Simulation summary

With ωB97M-V//ωB97X-D3(BJ), we obtain for the gas-phase dissociation SiMe3Et⁺ → SiMe3⁺ + C2H5 (remark: not checked against measurements) a dissociation energy at 0 K of 1.08 eV.
Calculations on the gas-phase reaction IrF$_{2}$Cl⁻ → IrF$_{2}$ + Cl⁻ with ωB97M-V//ωB97X-D3(BJ) (remark: not checked against measurements; a ground state's spin is unsure) yield a dissociation energy at 0 K of 2.01 eV.
With ωB97M-V//ωB97X-D3(BJ), we obtain for Sb-atom loss from Sb(NH$_{2}$)⁻ to give NH$_{2}$⁻ in the gas phase (remark: not checked against measurements) a dissociation energy at 0 K of 2.68 eV.
Calculations on the gas-phase dissociation InMe3(PMe3)⁺ → InMe2(PMe3) + CH3⁺ with ωB97M-V//ωB97X-D3(BJ) (remark: not checked against measurements) yield a dissociation energy at 0 K of 5.36 eV.
Calculations on the gas-phase dissociation POI2⁻ → PI2 + O⁻ with ωB97M-V//ωB97X-D3(BJ) (remark: not checked against measurements) yield a dissociation energy at 0 K of 7.21 eV.
Calculations on loss of O⁺ from gas-phase PbOF⁺ leaving neutral PbF with ωB97M-V//ωB97X-D3(BJ) (remark: not checked against measurements; a ground state's spin is unsure) yield a dissociation energy at 0 K of 6.69 eV.
Calculations on Ti(NCO)$_{4}$⁻(g) → Ti(NCO)$_{3}$(g) + NCO⁻(g) with ωB97M-V//ωB97X-D3(BJ) (remark: not checked against measurements) yield a dissociation energy at 0 K of 3.56 eV.
Calculations on the gas-phase dissociation B(CF3)2⁺ (rearranged) → B(CF3) + CF3⁺ with ωB97M-V//ωB97X-D3(BJ) (remark: not checked against measurements) yield a dissociation energy at 0 K of 6.66 eV.
Calculations on the gas-phase dissociation Sb(SiMe3)3⁻ → Sb(SiMe3)2 + SiMe3⁻ with ωB97M-V//ωB97X-D3(BJ) (remark: not checked against measurements; the ion is at best metastable) yield a dissociation energy at 0 K of 1.41 eV.
With ωB97M-V//ωB97X-D3(BJ), we obtain for the MoHCl⁺ (rearranged) + Cl dissociation channel of gas-phase MoHCl$_{2}$⁺ (remark: not checked against measurements) a dissociation energy at 0 K of 3.15 eV.
Calculations on loss of Cl⁺ from gas-phase ZrOCl⁺ leaving neutral ZrO with ωB97M-V//ωB97X-D3(BJ) (remark: not checked against measurements; a ground state's spin is unsure; spin-contaminated) yield a dissociation energy at 0 K of 10.67 eV.
With ωB97M-V//ωB97X-D3(BJ), we obtain for the gas-phase dissociation GaCl3(OH2)⁻ (in loosely held pieces) → GaCl2(OH2) + Cl⁻ (remark: not checked against measurements) a dissociation energy at 0 K of 2.23 eV.
With ωB97M-V//ωB97X-D3(BJ), we obtain for the gas-phase reaction PtO$_{2}$⁻ → PtO + O⁻ (remark: not checked against measurements; unsure, as CCSD(T) disagrees) a dissociation energy at 0 K of 5.85 eV.
Calculations on SnF$_{2}$⁺ formation via neutral loss of OH from SnF$_{2}$(OH)⁺ in the gas phase with ωB97M-V//ωB97X-D3(BJ) (remark: not checked against measurements) yield a dissociation energy at 0 K of 3.23 eV.
Calculations on loss of I⁺ from gas-phase SnH$_{3}$I⁺ leaving neutral SnH$_{3}$ with ωB97M-V//ωB97X-D3(BJ) (remark: not checked against measurements) yield a dissociation energy at 0 K of 3.91 eV.
Calculations on the gas-phase dissociation TaPhF4⁻ → TaF4 + Ph⁻ with ωB97M-V//ωB97X-D3(BJ) (remark: not checked against measurements) yield a dissociation energy at 0 K of 3.61 eV.